Simulation summary

[MACE-MPA-0 (machine-learned potential)] Pd3 S1 Se1 Tl2 (R3m): E_f = -0.35 eV/atom
[SCAN] Ag6 Ca1 Si2 (P4/mmm) (remark: doubtful: it includes the strain energy of another functional's geometry): E_f = -0.16 eV/atom
[LDA] B2 N1 P1 (P3m1) (remark: doubtful: it includes the strain energy of another functional's geometry): E_f = -0.06 eV/atom
[SevenNet-0 (machine-learned potential)] LaZnSi2 (P21/m): E_f = -0.53 eV/atom
[MACE-MPA-0 (machine-learned potential)] Ag1 Ir4 Ni3 (P4̄m2): E_f = 0.15 eV/atom
[r²SCAN] HfIr2VO8 (C222): E_f = -1.89 eV/atom
[r²SCAN] K4NiPdSe4 (C2/m): E_f = -1.01 eV/atom
[r²SCAN] Ba4 Hf3 O12 Ru1 (P4/mmm): E_f = -3.32 eV/atom
[MACE-MPA-0 (machine-learned potential)] Ag3 Co2 Cu3 (Amm2): E_f = 0.26 eV/atom
[GGA-PBEsol] As3 Ga4 N1 (Pm3̄m): E_f = 0.26 eV/atom
[HSE06] C2 Li1 O6 V1 (R3̄) (remark: doubtful: it includes the strain energy of another functional's geometry): E_f = -1.95 eV/atom
[GGA-PBEsol] ordered MnGa₀.₅Al₀.₅ (P4/mmm): E_f = -0.15 eV/atom
[MACE-MPA-0 (machine-learned potential)] Cu1 O6 Si2 Sn1 (R3̄) (remark: doubtful: it includes the strain energy of another functional's geometry): E_f = -2.00 eV/atom
[GGA-PBEsol] Ga3 Zn1 (Cmmm): E_f = 0.02 eV/atom
[PET-OMat-S (machine-learned potential)] Au1 Mg2 Zr1 (I4/mmm): E_f = -0.31 eV/atom
[GGA-PBEsol] Al1 Co1 Pt3 Ti3 (C222): E_f = -0.78 eV/atom
[HSE06] La2Ir3CuAl4 (P-4m2): E_f = -0.83 eV/atom
[PET-OMat-S (machine-learned potential)] LaPd3Ge (Imma): E_f = -0.74 eV/atom
[BEEF-vdW] Al3 Ru4 Ti1 (Cmmm) (remark: doubtful: it includes the strain energy of another functional's geometry): E_f = -0.73 eV/atom
[PET-OMAD-S (machine-learned potential)] Pb4 Se4 Sn1 Te1 (R3m): E_f = -0.48 eV/atom
[GGA-PBEsol] Zr2N2Te (P-3m1): E_f = -1.56 eV/atom
[r²SCAN] Ge2 S1 Sn4 Te5 (P3m1): E_f = -0.19 eV/atom
[GGA-PBEsol] Mg4 Sr1 Y3 (P4/mmm): E_f = -0.05 eV/atom
[WC] Bi1 Pd8 Zn2 (C2/m) (remark: doubtful: it includes the strain energy of another functional's geometry): E_f = -0.32 eV/atom
[rVV10] AsSb2S4 (R-3m): E_f = -0.21 eV/atom
[AM05] Na1 O8 P3 (C2/m): E_f = -2.04 eV/atom
[MS-PBEl] H4 O2 S1 Se1 Si2 (Pc) (remark: doubtful: it includes the strain energy of another functional's geometry): E_f = -0.42 eV/atom
[LDA] Co2 Mg2 Si1 (P4/mbm) (remark: doubtful: it includes the strain energy of another functional's geometry): E_f = -0.30 eV/atom
[MACE-MPA-0 (machine-learned potential)] Ge1 Sc6 Se2 Te3 (C2/m): E_f = -1.30 eV/atom
[PET-MAD-S 1.6 (machine-learned potential)] Hg1 Pb3 S4 (P4/mmm): E_f = -0.53 eV/atom
[MS2] F6 Pb1 Rb1 Rh1 (F4̄3m) (remark: doubtful: it includes the strain energy of another functional's geometry): E_f = -2.01 eV/atom
[GGA-PBEsol] Li3 Sb2 Y1 (P3̄m1): E_f = -0.86 eV/atom